At the RPBE level, Zr4Ni2N(211) (No. 227) (slab: large) shows an adsorption energy of H by RPBE of -1.269 eV.